Calculated properties

We ran r2SCAN + T-matrix and Boltzmann transport on a boron dopant on a silicon site (BSi) in β-Si3N4 in P6_3/m (uncharged, 1 unpaired spin per defect, 1×10^20 defects per cm³, mean over directions) (remark: this method missed its lab check; leaves out scattering by the defect's spin or reorientation; this method makes the pure crystal's conductivity far too high; a defect's relative effect may be much too large) and found that its loss of lattice thermal conductivity (LTC) at 300 K is 27 %. When a calcium substitutional (CaC) in diamond (C) (charge state +2, 2 unpaired electrons, free-carrier scattering neglected, defect concentration 1 × 10²⁰ cm⁻³) is calculated with r2SCAN + T-matrix and Boltzmann transport (remark: this method missed its lab check on dopants that give free carriers; leaves out scattering by the defect's spin or reorientation; may not be converged in the phonon mesh; rough, as its spin state depends on the k-points), the loss of lattice thermal conductivity (LTC) at 300 K is 80 % and the 1/κ_defective − 1/κ_pristine at 300 K is 1.7 m K/kW. When a molybdenum dopant on an indium site (MoIn) in InAs (charge state +1, 2 unpaired electrons, free-carrier scattering neglected, defect concentration 1 × 10²⁰ cm⁻³) is calculated with HSE06 (partly with r2SCAN force constants) + T-matrix and Boltzmann transport (remark: the same calculation in r2SCAN missed its lab check on dopants that give free carriers; the defect's scattering is probably a little low; leaves out scattering by the defect's spin or reorientation), the loss of lattice thermal conductivity (LTC) at 300 K is 24 % and the 1/κ_defective − 1/κ_pristine at 300 K is 12 m K/kW. We ran PBEsol (partly with r2SCAN force constants) + T-matrix and Boltzmann transport on S on O's site in α-Ga2O3 in R-3c (neutral, 1e20 defects/cm³, averaged over directions) (remark: the same calculation in r2SCAN missed its lab check) and found that its loss of lattice thermal conductivity (LTC) at 300 K is 9.9 % and its 1/κ_defective − 1/κ_pristine at 300 K is 7.2 m K/kW. We ran PBEsol (partly with r2SCAN force constants) + T-matrix and Boltzmann transport on a sulfur dopant on a germanium site (SGe) in zinc-blende Ge0.5Si0.5 in F-43m (ordered structure, neutral charge state, defect concentration 1×10²⁰ cm⁻³) (remark: the same calculation in r2SCAN missed its lab check; rough, as its electronic state depends on the k-points; the real, disordered material conducts heat much less well; the force constants are rough) and found that its loss of lattice thermal conductivity (LTC) at 300 K is 75 % and its 1/κ_defective − 1/κ_pristine at 300 K is 28 m K/kW. We ran r2SCAN + T-matrix and Boltzmann transport on a rhenium dopant on a magnesium site (ReMg) in MgO (charge -1, defect conc. 1E20 cm-3, w/o free-carrier scattering) (remark: this method missed its lab check on dopants that give free carriers; the defect's scattering is probably a little low) and found that its loss of lattice thermal conductivity (LTC) at 300 K is 40 % and its 1/κ_defective − 1/κ_pristine at 300 K is 12 m K/kW. We ran r2SCAN + T-matrix and Boltzmann transport on an iron dopant on a gallium site (FeGa) in GaSb (charge state -1, 4 unpaired electrons, free-carrier scattering neglected, defect concentration 1 × 10²⁰ cm⁻³) (remark: this method missed its lab check on dopants that give free carriers; the defect's scattering is probably a little low; leaves out scattering by the defect's spin or reorientation) and found that its loss of lattice thermal conductivity (LTC) at 300 K is 35 % and its 1/κ_defective − 1/κ_pristine at 300 K is 15 m K/kW. When the phosphorus interstitial (P_i) in baddeleyite-type HfO2 (charge state +3, free-carrier scattering neglected, defect concentration 1 × 10²⁰ cm⁻³, directionally averaged) is calculated with r2SCAN + T-matrix and Boltzmann transport (remark: this method missed its lab check on dopants that give free carriers; the defect's scattering is probably a little low; the host's anharmonic force constants fit less well than usual), the loss of lattice thermal conductivity (LTC) at 300 K is 25 % and the 1/κ_defective − 1/κ_pristine at 300 K is 26 m K/kW.